Q: What does RPBE//r2SCAN+rVV10 give for the reaction Zr(OCH3)* + 3 F* → Zr vacancy + ZrF3(OCH3)(g) at a top Zr atom (originally bonded to 6 F; already out on the surface, 6.4 Å from its lattice site) on m-ZrO₂(-111) fluorinated to 18.0 F per nm² (reconstructed surface, 1.33 nm² cell) (remark: not checked against measurements; includes a rearrangement of the surface; the surface has many rebuilt forms, and lower ones may exist; the surface is metastable, as it has a lower form)?
A: The etch product desorption energy is -1.19 eV.

Task: estimate the HSE06-D3(BJ)//r2SCAN+rVV10 result for the reaction Zr(OCH3)* + 3 F* → Zr vacancy + ZrF3(OCH3)(g) at a top Zr atom (originally bonded to 6 F) on amorphous ZrF4 (1.39 nm² cell) (remark: not checked against measurements; one site of one small amorphous model).
Answer: etch product desorption energy 3.08 eV

Q: What does RPBE//r2SCAN+rVV10 give for the reaction Al(OH)2* + F* → Al vacancy + AlF(OH)2(g) at a top Al atom (originally bonded to 3 F and 3 O) on fluorinated α-phase Al₂O₃(0001) with 10.2 F per square nanometre (reconstructed surface, 1.37 nm² cell) (remark: not checked against measurements; the surface has many rebuilt forms, and lower ones may exist)?
A: The etch product desorption energy is 3.63 eV.

Q: What does r2SCAN+rVV10 give for the reaction HfI2* + 2 F* → HfF2I2(g) at the added Hf atom (originally bonded to 6 F) on HfF₄(100) + 1 HfF₄ unit (1.52 nm^2 surface supercell) (remark: not checked against measurements)?
A: The etch product desorption energy is 1.97 eV.

Task: estimate the r2SCAN+rVV10 result for the reaction Al(CO)2* + 3 F* → Al vacancy + AlF3(CO)2(g) at a top Al atom (originally bonded to 5 F) on amorphous AlF3 (1.39 nm² cell) (remark: not checked against measurements; a state may be metastable; one site of one small amorphous model).
Answer: etch product desorption energy 3.25 eV